compound; symmetry; theory; remark; incompressibility [GPa]
Ir6Co2Fe; P-31m; DFT-PBEsol; not the ground state; 323